Computed values

tetragonal RuV7(100) slab (space group I4/mmm), 8.4 Å film by r2SCAN+SOC (remark: doubtful: it includes the strain energy of another functional's geometry) => surface energy 2.8 J/m2
rhombohedral CdK2Cs2P2(11-20) slab (space group R-3m), 5.8 Å film by HSE06 => calculated band gap 1.0 eV
Ta2Nb4C3N3 (space group P-3m1), S substituting for N (next to 6 Ta), 1 in 12 by HSE06 => density of states within about 0.4 eV of the Fermi level 0.252 states/eV per atom
ZrO2 (space group P42/nmc), Mo substituting for Zr, 1 in 8 by PBEsol => net spin moment of the cell 2 μB, largest spin moment on one atom 1.604 μB
Heusler AlNi2Sc(110) slab, 8.5 Å film by r²SCAN => surface energy 1.6 J/m2
rhombohedral In2Au2Pd3 (space group R-3m), cobalt replacing gold (CoAu), 1 in 8 by PBEsol => density of states within about 0.4 eV of the Fermi level 0.464 states/eV per atom, spin polarisation near the Fermi level -23.04 %, net spin moment of the cell 1.636 μB, largest spin moment on one atom 1.639 μB
tetragonal ordered In0.8Al0.2As0.8Sb0.2 (space group I-4m2), neutral indium on the arsenic site (InAs) (next to 4 In), 30-atom cell by r²SCAN => calculated gap between filled and empty levels 0.000 eV
Sc3Ga2N5 (space group Immm), (001) surface, 7.7 Å film by HISS => electron affinity 2.0 eV
Sc6SbSe5 (space group C2/m), S substituting for Se (site 1 of 3), 1 in 20 by r²SCAN => lattice constant a 6.760 Å, lattice constant b 11.72 Å, lattice constant c 6.774 Å, mean distance from the doped site to its 6 nearest neighbours 2.545 Å, change in volume per atom -0.481 %
tetragonal Al2GaBN4(100) slab (space group I-4), 10.6 Å film by WC (remark: doubtful: it includes the strain energy of another functional's geometry) => surface energy 4.7 J/m2
monoclinic In5Ni6Mg (space group C2/m) by SevenNet-l3i5 (machine-learned potential) => volume 15 Å³/atom
NbW2S3Te2Se (space group Cm) by HSEsol => density of states within about 0.4 eV of the Fermi level 0.247 states/eV per atom
monoclinic Sn3VS6Se2 (space group P2/m) by LDA => density of states within about 0.4 eV of the Fermi level 0.363 states/eV per atom, spin polarisation near the Fermi level 51.15 %, largest spin moment on one atom 0.934 μB
trigonal Pd3Co3Fe2 (space group P3m1) by r²SCAN => density of states within about 0.2 eV of the Fermi level 0.571 states/eV per atom, spin polarisation near the Fermi level -51.88 %, shear modulus (Hill average) 59.56 GPa, Young's modulus (Hill average) 161.1 GPa, elastic constant C11 253.0 GPa, elastic constant C12 159.8 GPa
orthorhombic Zr2HfO (space group Pnna), neutral vacancy on the hafnium sublattice (VHf), 32-atom cell by HISS => density of states within about 0.4 eV of the Fermi level 0.378 states/eV per atom
tetragonal AlAgSiTe4 (space group I-4) by HSE06 => bulk modulus 28 GPa
tetragonal Pt2YMg4 (space group P42/mnm), neutral vacancy on the platinum sublattice (VPt), 28-atom cell by PBEsol => density of states within about 0.4 eV of the Fermi level 0.549 states/eV per atom
NbSnPtS6 (space group P3m1), Al substituting for Pt, 1 in 4 by HSE06 => density of states within about 0.4 eV of the Fermi level 0.340 states/eV per atom
monoclinic ordered Si3.5Ge2.5C (space group C2), neutral vacancy on the carbon sublattice (VC), 56-atom cell, from the pure elements by PBEsol => formation energy 1.7 eV
trigonal Fe2Si (space group P-3m1), aluminum replacing silicon (AlSi), 1 in 12 by HSE12s => density of states within about 0.4 eV of the Fermi level 0.343 states/eV per atom, spin polarisation near the Fermi level -42.30 %, net spin moment of the cell 59.41 μB, largest spin moment on one atom 3.124 μB
tetragonal SnY5Te4 (space group I4/m), neutral vacancy on the yttrium sublattice (VY) (next to 2 Sn and 4 Te), 30-atom cell by HSE06 => density of states within about 0.4 eV of the Fermi level 0.341 states/eV per atom
tetragonal InAu2Pd (space group P4/mmm), mercury replacing gold (HgAu), 1 in 16 by r²SCAN => density of states within about 0.4 eV of the Fermi level 0.388 states/eV per atom
B2 ZnSc (space group Pm-3m) by HSE06 => density of states within about 0.4 eV of the Fermi level 0.571 states/eV per atom
trigonal InAgNi2(10-10) slab (space group P-3m1), 10.2 Å film by r2SCAN+rVV10 => work function 4.2 eV
PdCu5Zn6 (space group Cmmm), neutral C interstitial, 36-atom cell by HLE17 => density of states within about 0.4 eV of the Fermi level 0.260 states/eV per atom
tetragonal SnPd4Mg5(110) slab (space group P4/mmm), 4.4 Å film by PBEsol => work function 4.0 eV
Ti3VWC5 (space group R3m), P substituting for C (site 4 of 5), 1 in 20 by r²SCAN => lattice constant a 3.059 Å, lattice constant c 37.71 Å, mean distance from the doped site to its 6 nearest neighbours 2.371 Å, change in volume per atom 2.680 %
orthorhombic TaZrN3 (space group Pnma) by PET-MAD-S 1.6 (machine-learned potential) => formation energy -1.5 eV/atom
trigonal Cu2BaGeSe4 (space group P3121), mercury replacing copper (HgCu), 1 in 6 by PBEsol => calculated gap between filled and empty levels 0.000 eV
trigonal Ga2Sc4CN (space group P-3m1), neutral gallium on the scandium site (GaSc) (next to 3 C), 32-atom cell by PBEsol => density of states within about 0.4 eV of the Fermi level 0.540 states/eV per atom
orthorhombic ordered W0.5Mo0.5Rh (space group Pmm2), neutral tungsten on the rhodium site (WRh) (site 2 of 2), 32-atom cell by r²SCAN => density of states within about 0.4 eV of the Fermi level 0.778 states/eV per atom
tetragonal SnPb3SeTe3 (space group P4mm), bismuth replacing tellurium (BiTe) (next to 6 Pb), 1 in 12 by LDA => calculated widest gap near the Fermi level 0.262 eV, calculated gap between filled and empty levels 0.000 eV